DFT results

compound	case	functional	remark	E(parent bulk) − E(monoclinic P21/c bulk) [meV per cation]
free-standing (001) slab of polar orthorhombic (Pca21) HfO2 with 6 cation layers	polar axis c, with 3 H2O taken up on each face per 26 Å² cell, faces named by its polarization as cut	LDA on r2SCAN+rVV10 geometries	not checked against measurements	48.6
free-standing (111) slab of polar orthorhombic (Pca21) ZrO2 with 5 cation layers	polar axis c, with 1 HF taken up on each face per 46 Å² cell	PBEsol on r2SCAN+rVV10 geometries	not checked against measurements	52.3
free-standing (001) slab of polar orthorhombic (Pca21) Hf0.5Zr0.5O2 with 6 cation layers	polar axis c, Hf and Zr in alternate planes, with 1 × (O added as a peroxide) on each face per 26 Å² cell, faces named by its polarization as cut	one-shot HSE06 on r2SCAN+rVV10 orbitals and geometries	not checked against measurements	66.7